DFT results

With HSE06, we obtain for γ-Ca3(PO4)2 a calculated energy band gap of 7.55 eV.